Simulation summary

With DFT (r2SCAN), we obtain for LaYB12 (Fm-3m) an unscreened Drude ħω_p of 5.78 eV, a lowest bulk plasmon energy of 1.81 eV, an extent of the optically clear region above the plasmon energy of 0.21 eV, an opaque-surface solar absorptance α_sol of 44 %, a T_lum (film thickness 10 nm) of 73 % and a mean ε2 over 800–2500 nm (interband only, no Drude term) of 0.54.
With DFT (r2SCAN), we obtain for tetragonal NiLaP (I41md, No. 109) a bare plasma frequency ωpl of 1.85 eV, an rms band velocity at the Fermi level of 2.13 ×10⁵ m/s, a ρ0λ product of 34.0 ×10⁻¹⁶ Ω m², a minimum plasma frequency of 1.68 eV, a highest plasma frequency ωp in any direction of 1.93 eV and a ρ0λ along the best axis of 29.6 ×10⁻¹⁶ Ω m².